First-principles data

According to HSE06 hybrid DFT, Al<sub>2</sub>Ca<sub>4</sub>Si<sub>2</sub>O<sub>11</sub> in C2, #5 has a calculated E<sub>gap</sub> of 6.57 eV.
At the HSE06 hybrid DFT level, RuTaSb in F-43m, #216 shows a calculated E<sub>gap</sub> of 1.29 eV.
At the HSEsol level, PbZrO4 in P2/c shows a calculated E<sub>gap</sub> of 3.57 eV.
According to HSE06 hybrid DFT, Cr2TcS4 in C2/m has a calculated E<sub>gap</sub> of 0.85 eV.
At the DD-r2SCANH with spin-orbit coupling level, AgSrP in P6<sub>3</sub>/mmc, #194 shows a calculated E<sub>gap</sub> of 1.00 eV.
According to HSE06 hybrid DFT, Ga<sub>2</sub>Zn<sub>4</sub>O<sub>7</sub> in P6<sub>3</sub>/mmc, #194 has a calculated E<sub>gap</sub> of 2.78 eV.
According to HSE06 hybrid DFT, ThTlF<sub>5</sub> in P2<sub>1</sub>/c, #14 has a calculated E<sub>gap</sub> of 5.88 eV.
At the HSE06 hybrid DFT level, V<sub>2</sub>In<sub>2</sub>O<sub>7</sub> in Fd-3m, #227 shows a calculated E<sub>gap</sub> of 1.94 eV.
According to an optimally tuned hybrid with spin-orbit coupling, Ag<sub>3</sub>AsS<sub>4</sub> in Pmn2<sub>1</sub>, #31 has a calculated E<sub>gap</sub> of 1.74 eV.
At the r2SCANh level, BeZn<sub>2</sub>O<sub>3</sub> in Cmc2<sub>1</sub>, #36 shows a calculated E<sub>gap</sub> of 3.64 eV.
According to r2SCAN meta-GGA, RhTc<sub>8</sub> in I4/mmm, #139 has a calculated E<sub>gap</sub> of 0.00 eV.
At the HSEsol level, defect chalcopyrite Ga<sub>2</sub>ZnTe<sub>4</sub> shows a calculated E<sub>gap</sub> of 1.74 eV. Experiment gives it a band gap of 1.35 eV (defect chalcopyrite, 298 K).